DFT results

## hexagonal Au1 In4 Pd7 (#187)
AM05 results
near-Fermi-level density of states (DOS, window half-width ≈ 0.4 eV): 0.366 states/eV per atom

## monoclinic Br6 C6 (#14), in the C₆I₆ lattice
optB88-vdW results
remark: doubtful
hole eff. mass (directional harmonic avg.): 3.225 m_0

## Ti2CuAl (Pmmm), at 4 GPa
DFT-LDA results
near-Fermi-level density of states (DOS, window half-width ≈ 0.2 eV): 0.862 states/eV per atom

## trigonal As5 Ga6 Sb1 (#156)
r²SCAN results
volume per atom: 23.7 Å3/atom

## KScTe2 (R-3m)
r²SCAN results
compression modulus: 33 GPa

## SrPd2In (P63/mmc)
SevenNet-l3i5 (machine-learned potential) results
volume per atom: 24.2 Å3/atom

## rhombohedral B1 Cd2 F1 O3 (#167)
HSE results
ΔE_f: -1.86 eV per atom

## demicheleite-(I) (BiSI) (Pnma)
r2SCAN+D4 results
electron effective mass m*: 0.36 m_0

## BaAgZn2 (R-3m)
PET-OMat-S (machine-learned potential) results
lowest zone-center optical phonon frequency (negative if imaginary): 39.82 cm^-1

## NaNbO3 (Pm-3m), at 2 GPa
WC results
remark: without LO-TO splitting
highest-frequency Γ mode without LO–TO splitting: 548 cm^-1

## LiNbCoAl (P42/mmc)
r²SCAN results
near-Fermi-level density of states (DOS, window half-width ≈ 0.4 eV): 0.356 states/eV per atom
near-E_F spin polarization: -7.58 %
maximum spin magnetic moment on a single atom: 1.097 Bohr magnetons
total energy with respect to the F4̄3m-ordered phase: 198.0 meV per atom

## PdV2S6 (C2/m)
optPBE-vdW results
near-Fermi-level density of states (DOS, window half-width ≈ 0.2 eV): 0.689 states/eV per atom

## orthorhombic Al2 Cu2 Pt1 Ru1 (#42)
r²SCAN results
near-Fermi-level density of states (DOS, window half-width ≈ 0.2 eV): 0.479 states/eV per atom

## Ti3Si4C7 (R3m)
WC results
remark: doubtful
electron effective mass m*: 0.78 m_0

## monoclinic B1 N2 Sc1 (#12)
r2SCAN+rVV10 results
volume per atom: 9.2 Å3/atom

## trigonal Hf3 N6 W1 Zr2 (#156)
HSE results
ΔE_f: -1.40 eV per atom